Calculations on C12H20Ca2CuN6O22 (P-1, #2) with HSE yield a size of the largest magnetic moment inside any copper atomic sphere of 0.75 μ_B.

With r²SCAN, we obtain for Ga3 Sc2 Si2 (C2/m, #12) an imaginary part of the interband dielectric function at 0.5 eV of 35, an imaginary part of the interband dielectric function at 0.75 eV of 40, an imaginary part of the interband dielectric function at 1 eV of 44, an imaginary part of the interband dielectric function at 1.25 eV of 42, an imaginary part of the interband dielectric function at 1.5 eV of 38 and an imaginary part of the interband dielectric function at 2 eV of 31.

Calculations on Ir1 Mn1 Rh4 (Cmmm, #65) with r²SCAN yield a main component Vzz of the EFG tensor at Mn of -0.57 ×10²¹ V/m², a Mn-site field-gradient asymmetry parameter of 0.49, a magnitude of the Mn quadrupole coupling constant of 4.58 MHz and a highest zero-field quadrupole resonance frequency of the Mn nuclei of 1.32 MHz.

Calculations on Ra1 S16 V12 (Cm, #8) with r²SCAN yield an absolute value of the spin moment μS at the V site (SOC included) of 1.81 μ_B.

Calculations on Mg1 O6 Ru1 Te1 (P42nm, #102) with r²SCAN yield a magnitude of the Ru quadrupole coupling constant of 200 MHz, a highest zero-field quadrupole resonance frequency of the Ru nuclei of 59.9 MHz, a main component Vzz of the EFG tensor at Te of 4.74 ×10²¹ V/m² and a Te-site field-gradient asymmetry parameter of 0.64.

With r²SCAN, we obtain for Bi2 Sb2 Sc5 (Cmce, #64) an occupation n_3d per Sc atom of 1.9, a mean energy of the filled scandium 3d states measured from the Fermi level of -2.08 eV, an occupation n_6s per Bi atom of 1.7, a mean energy of the filled bismuth 6s states measured from the Fermi level of -11.44 eV, an occupation n_6p per Bi atom of 4.0 and a mean energy of the filled bismuth 6p states measured from the Fermi level of -2.93 eV.

Calculations on Mo3 Na1 Se3 (P63/m, #176) with HSE yield a computed band-gap energy of 0.0 eV.

With r2SCAN+rVV10, we obtain for C15H26Br2N2Zn (P1, #1) an elastic constant C44 of 6.9 GPa, an elastic constant C55 of 8.0 GPa, an elastic constant C66 of 5.4 GPa, an elastic constant C14 of 2.1 GPa, an elastic constant C15 of 0.4 GPa and an elastic constant C16 of 3.6 GPa.